Task: estimate the r2SCAN ΔSCF on r2SCAN+rVV10 geometries result for an O atom (in C10H14CuO4; bonded to C, and to Mo of the surface) of the adsorbed product of the step Cu(acac)2 → Cu(acac)* + acac* on adsorbate-free Mo (110) facet (0.89 nm⁻² coverage) (remark: not checked against measurements; the product may have lower forms).
Answer: O 1s binding energy shift relative to O bonded to 2 H in gas-phase H2O, with the work function of the adsorbate-free surface added -4.46 eV, initial-state O 1s binding energy shift (vs. O bound to 2 H in gaseous H2O, work function of the adsorbate-free surface added) 0.94 eV and final-state (FS) term of the O 1s CLS (ref. O bound to 2 H in H2O gas, adsorbate-free surface WF added) -5.40 eV

Q: What does a collision-limit estimate on ωB97M-V//PBE0-D3(BJ) give for the gas-phase reaction GaF2(OH) → GaF(OH) + F (remark: not checked against measurements)?
A: The log10 of an upper bound on the high-pressure rate constant in s⁻¹ at 200 °C is -38.6, the log10 of an upper bound on the high-pressure rate constant in s⁻¹ at 300 °C is -28.9 and the log10 of an upper bound on the high-pressure rate constant in s⁻¹ at 400 °C is -22.1.